Crystal; Space group; Functional; Remark; Result
monoclinic Hg₂As₃Br; No. 15; an independent-particle absorption spectrum (r2SCAN+rVV10, shifted to HSE06's gap); by direct transitions alone, 0.39 eV above the indirect gap; photon energy at which the absorption coefficient reaches 1 μm⁻¹ 1.85 eV
tetragonal ScNi₂Si₂; No. 139; DFT (r2SCAN); -; 300 K resistivity of 8-nm-wide square nanowires calculated with the r²SCAN functional 17.8 μΩ cm
monoclinic CuTaN₂; No. 11; DFT-PBEsol; -; "ε_∞ 13.40; minimum optical phonon frequency at q = 0 80 cm-1; top of the phonon spectrum at Γ with the LO–TO correction applied 780 cm-1; average polar-mode frequency ⟨ω⟩ 179 cm-1"
Ba3CaMoO7; P21; hybrid DFT (HSE06); -; calculated minimum direct energy gap 3.44 eV
orthorhombic GePS; No. 63; r2SCAN, of the electrons alone; -; "real part of the refractive index 2.715; linear birefringence 0.403"
cubic Ac₄Sb₃Br; No. 221; DFT (r2SCAN); -; 300 K resistivity of 8-nm-wide square nanowires calculated with the r²SCAN functional 65.4 μΩ cm
cubic PdH; No. 216; a learned potential, harmonic, on a structure that the potential relaxed and DFT didn't; -; "lowest zone-center optical phonon frequency (MLIP, imaginary shown as negative) 958 cm-1; maximum phonon frequency at Γ from a machine-learned interatomic potential (no NAC) 958 cm-1; lowest phonon frequency at cell-doubling wavevectors from a machine-learning potential (negative if imaginary) 77 cm-1; largest imaginary phonon frequency from a machine-learning potential (given as negative, 0 if none) 0 cm-1; MLIP maximum phonon frequency 1152 cm-1; first moment of the normalised phonon DOS from a machine-learned potential 551 cm-1"
rhombohedral Ba₃UO₆; No. 148; hybrid DFT (HSE06); -; calculated band gap 4.18 eV